Computed values

| compound | symmetry | system | theory | remark | result |
|---|---|---|---|---|---|
| magnesium zinc selenide MgZnSe₂ | No. 26 | superlattice, 1/1 stacking | PBEsol | - | harmonic mean of the directional hole effective masses 0.378 mₑ |
| Zr₂S₃Te | No. 5 | - | r2SCAN | - | harmonic mean of the directional hole effective masses 1.310 mₑ |
| indium gallium aluminum oxide In₂GaAlO₆ | No. 146 | - | WC | - | harmonic mean of the directional hole effective masses 1.632 mₑ |
| Y₂TlInO₂Se₂ | No. 25 | superlattice, 1/1 stacking | PBEsol | doubtful: the gap is so narrow that the bands may be inverted | harmonic mean of the directional hole effective masses 1.089 mₑ |
| CdZnSeS | No. 156 | - | PBE | - | harmonic mean of the directional hole effective masses 0.271 mₑ |
| MgCdSi₂As₂P₂ | No. 5 | superlattice, 1/1 stacking | PBEsol | - | harmonic mean of the directional hole effective masses 0.269 mₑ |
| Hf₂SiGeO₈ | No. 82 | - | PBEsol | doubtful | harmonic mean of the directional hole effective masses 1.410 mₑ |
| barium zirconium titanium oxide Ba₂ZrTiO₆ | No. 123 | superlattice, 2/2 stacking | PBEsol | doubtful | harmonic mean of the directional hole effective masses 1.748 mₑ |
| scandium tantalum niobium oxide Sc₂TaNbO₈ | No. 3 | superlattice, 1/1 stacking | PBE | doubtful | harmonic mean of the directional hole effective masses 2.526 mₑ |
| rock-salt CaSe | No. 225 | - | PBE+rVV10L | - | harmonic mean of the directional hole effective masses 0.392 mₑ |
| Ge₂SnSiO₈ | No. 1 | superlattice, 1/1 stacking | PBE | - | harmonic mean of the directional hole effective masses 3.487 mₑ |
| yttrium aluminum indium nitride Y₄AlInN₆ | No. 47 | superlattice, 1/1 stacking | PBE | - | harmonic mean of the directional hole effective masses 0.424 mₑ |
| SiSe₂ | No. 122 | - | PW91 | doubtful | harmonic mean of the directional hole effective masses 0.491 mₑ |
| Li2TaNbO6 | R3 | 2 + 2 superlattice | GLLB-SC | doubtful | harmonic mean of the directional hole effective masses 2.982 mₑ |
| cesium tin cadmium iodide Cs₂SnCdI₆ | No. 83 | - | PBE | - | harmonic mean of the directional hole effective masses 0.312 mₑ |
| Mg₂Zn₂SSe₂Te | No. 42 | superlattice, 1/1 stacking | PBE | - | harmonic mean of the directional hole effective masses 0.393 mₑ |
| MoWSe2Te2 | P-6m2 | 1 + 1 superlattice | LDA | - | harmonic mean of the directional hole effective masses 0.589 mₑ |
| Sn2SiGeC4 | P3m1 | 2 + 2 superlattice | PBEsol | - | harmonic mean of the directional hole effective masses 0.402 mₑ |
| Cs₂Sn₂IBr₄Cl | No. 123 | superlattice, 2/2 stacking | PBEsol | doubtful: the gap is so narrow that the bands may be inverted | harmonic mean of the directional hole effective masses 0.038 mₑ |
| Sn₂Pb₂S₂SeTe | No. 6 | superlattice, 2/2 stacking | WC | doubtful: the gap is so narrow that the bands may be inverted | harmonic mean of the directional hole effective masses 0.210 mₑ |
| Ca2TeSe | P4/mmm | 1 + 1 superlattice | LDA | - | harmonic mean of the directional hole effective masses 0.315 mₑ |
| K₂Cu₂MnCdS₄ | No. 115 | superlattice, 1/1 stacking | PBEsol | - | harmonic mean of the directional hole effective masses 0.776 mₑ; maximum spin magnetic moment on a single atom 3.959 μ_B |
| InAl₂PAs₂ | No. 44 | - | PBE | - | harmonic mean of the directional hole effective masses 0.195 mₑ |
| ceria (CeO₂) | - | - | mBJ | - | harmonic mean of the directional hole effective masses 1.615 mₑ |
| MgZnPI | Pc | 2 + 2 superlattice | PBEsol | doubtful | harmonic mean of the directional hole effective masses 0.317 mₑ |
| gallium indium oxide GaInO₃ | No. 8 | - | PBEsol | - | harmonic mean of the directional hole effective masses 1.880 mₑ |
| HfGeZr₂O₈ | No. 1 | superlattice, 1/1 stacking | r2SCAN | doubtful | harmonic mean of the directional hole effective masses 1.832 mₑ |
| Zn₄SeSTe₂ | No. 156 | superlattice, 1/1 stacking | PBE+D3(BJ) | - | harmonic mean of the directional hole effective masses 0.229 mₑ |
| ScLuO3 | P3m1 | - | PBE | - | harmonic mean of the directional hole effective masses 0.805 mₑ |
| HfSn₃Se₄S₄ | No. 160 | superlattice, 1/1 stacking | r2SCAN | - | harmonic mean of the directional hole effective masses 0.515 mₑ |
| Sn₄TeSeS₆ | No. 5 | superlattice, 2/2 stacking | PBEsol | doubtful | harmonic mean of the directional hole effective masses 1.204 mₑ |
| SnGeSeS | No. 6 | - | r2SCAN+rVV10 | - | harmonic mean of the directional hole effective masses 0.434 mₑ |